First-principles data

GFN1-xTB (tight binding) gives NbWMo2S8 (Cm, no. 8) (+2.4% uniaxial strain along [010]) (remark: doubtful: the average over energy may be far from the value at the Fermi level itself, and can even change the other way) a mean density of states in a window of roughly ±0.4 eV centred on EF of 0.363 states/eV per atom.

GFN1-xTB (tight binding) predicts that Mo3ReS8 (P-6m2, no. 187) (remark: doubtful: it relaxed to a cell whose proportions differ from the given one's by over 8%) has a mean density of states in a window of roughly ±0.4 eV centred on EF of 0.203 states/eV per atom.

PBEsol gives Ti2TaNi2Al11 (P4mm, no. 99) (+1% biaxial strain in the (100) plane) a mean density of states in a window of roughly ±0.4 eV centred on EF of 0.408 states/eV per atom.

r2SCAN gives SnGeSi5C5 (Cm, no. 8) (+2% biaxial strain in the (001) plane, other dimensions held) a mean density of states in a window of roughly ±0.4 eV centred on EF of 0.145 states/eV per atom, a total energy per atom referenced to zero strain of 8.823 meV atom⁻¹ and an average in-plane normal stress (+ tensile, − compressive) of 4.025 GPa.

PBE predicts that HfTaO4 (P2_1/c, no. 14) (remark: doubtful) has a mean density of states in a window of roughly ±0.4 eV centred on EF of 0.454 states/eV per atom.

PBE gives ordered Bi2Se0.75S0.25 (P3m1, no. 156) (+0.8% uniaxial strain along [0001]) a mean density of states in a window of roughly ±0.4 eV centred on EF of 0.432 states/eV per atom and a uniaxial normal stress (compression negative) of 0.322 GPa.

PBEsol gives LuVIn (Fmm2, no. 42) a mean density of states in a window of roughly ±0.4 eV centred on EF of 0.703 states/eV per atom and a maximum local spin moment of 2.083 Bohr magnetons.

r2SCAN+D3(BJ) predicts that GeS2 (Pa-3) has a mean density of states in a window of roughly ±0.4 eV centred on EF of 0.319 states/eV per atom and an energy per atom referenced to the I-42d structure of 416.8 meV atom⁻¹.

PBE predicts that Hf2TiVN4 (P2/m, no. 10) (-2.4% biaxial strain in the (001) plane, other dimensions held) has a mean density of states in a window of roughly ±0.4 eV centred on EF of 0.367 states/eV per atom, a maximum local spin moment of 0.995 Bohr magnetons, a total energy per atom referenced to zero strain of 23.84 meV atom⁻¹ and an average in-plane normal stress (+ tensile, − compressive) of -15.85 GPa.

PBE gives Si6C5Ge (Cm, no. 8) a mean density of states in a window of roughly ±0.4 eV centred on EF of 0.086 states/eV per atom.

WC predicts that tungsten(IV) telluride (WTe2) (Pa-3, no. 205) has a mean density of states in a window of roughly ±0.4 eV centred on EF of 1.347 states/eV per atom.

PBE predicts that MgSb2 (P2_1/m, no. 11) has a mean density of states in a window of roughly ±0.4 eV centred on EF of 0.362 states/eV per atom.

WC gives NbSn2 (Fddd) (-0.5% uniaxial strain along [010]) a mean density of states in a window of roughly ±0.4 eV centred on EF of 0.513 states/eV per atom.

PBEsol gives CoNi3Si2 (Pmc2_1, no. 26) (+1.5% shear strain between [100] and [010]) a mean density of states in a window of roughly ±0.4 eV centred on EF of 0.528 states/eV per atom, a total energy per atom referenced to zero strain of 0.681 meV atom⁻¹ and a tangential stress of 1.369 GPa.

r2SCAN predicts that VRu2NbO8 (Pm, no. 6) (remark: doubtful: the average over energy may be far from the value at the Fermi level itself, and can even change the other way) has a mean density of states in a window of roughly ±0.4 eV centred on EF of 0.385 states/eV per atom.

r2SCAN predicts that Cr3SnO8 (C2/m, no. 12) (at 9 GPa) has a mean density of states in a window of roughly ±0.4 eV centred on EF of 0.232 states/eV per atom, a spin polarization near the Fermi level of 100 % and a maximum local spin moment of 2.165 Bohr magnetons.

LDA gives ZnSb2P2I2 (R3m, no. 160) a mean density of states in a window of roughly ±0.4 eV centred on EF of 0.376 states/eV per atom.

r2SCAN predicts that Sb2S (Cmce, no. 64) (at 6 GPa) has a mean density of states in a window of roughly ±0.4 eV centred on EF of 0.433 states/eV per atom.

PBEsol gives Nb7Fe6 μ phase a mean density of states in a window of roughly ±0.4 eV centred on EF of 1.169 states/eV per atom, a spin polarization near the Fermi level of -14.23 % and a maximum local spin moment of 1.112 Bohr magnetons.

LDA gives NaLaPd10 (P6/mmm) a mean density of states in a window of roughly ±0.4 eV centred on EF of 0.837 states/eV per atom.

r2SCAN predicts that HfV5CN5 (P3m1) (-1.2% biaxial strain in the (0001) plane) has a mean density of states in a window of roughly ±0.4 eV centred on EF of 0.608 states/eV per atom, a total energy per atom referenced to zero strain of 4.024 meV atom⁻¹ and an average in-plane normal stress (+ tensile, − compressive) of -6.004 GPa.

PBEsol gives LaIr3 (R-3m, no. 166) (at 12 GPa) a mean density of states in a window of roughly ±0.4 eV centred on EF of 0.865 states/eV per atom.

PBEsol gives ScBa2Cu3O7 (Pmmm) (at 8 GPa) a mean density of states in a window of roughly ±0.4 eV centred on EF of 0.280 states/eV per atom.

r2SCAN predicts that SnSi3 (P21/m) (on the lattice of GeSi3) (remark: doubtful) has a mean density of states in a window of roughly ±0.4 eV centred on EF of 0.102 states/eV per atom.

LDA gives CSi5 (Cmc2_1, no. 36) a mean density of states in a window of roughly ±0.4 eV centred on EF of 0.076 states/eV per atom.

PBE+D3 predicts that Li3SbTe4 (Pmm2, no. 25) has a mean density of states in a window of roughly ±0.4 eV centred on EF of 0.417 states/eV per atom.

WC predicts that Mo6TlSe8 (R-3, no. 148) has a mean density of states in a window of roughly ±0.4 eV centred on EF of 0.490 states/eV per atom.

rSCAN predicts that Y2CoAl8 (P4/mmm, no. 123) has a mean density of states in a window of roughly ±0.4 eV centred on EF of 0.300 states/eV per atom.

LDA gives ordered TiGa0.5Al0.5 (Pmm2, no. 25) (+3% uniaxial strain along [100], other dimensions held) a mean density of states in a window of roughly ±0.4 eV centred on EF of 0.804 states/eV per atom, a total energy per atom referenced to zero strain of 8.303 meV atom⁻¹ and a uniaxial normal stress (compression negative) of 6.261 GPa.

PBEsol gives Co2AuCu3Sn6 (P312, no. 149) (+3.6% uniaxial strain along [11-20], other dimensions held) a mean density of states in a window of roughly ±0.4 eV centred on EF of 0.550 states/eV per atom and a uniaxial normal stress (compression negative) of 5.203 GPa.

r2SCAN gives NbV4C3 (P63/mmc) (at 5 GPa) a mean density of states in a window of roughly ±0.4 eV centred on EF of 0.591 states/eV per atom.

r2SCAN gives AuFeOTe (Cmme, no. 67) a mean density of states in a window of roughly ±0.4 eV centred on EF of 0.593 states/eV per atom and a maximum local spin moment of 3.405 Bohr magnetons.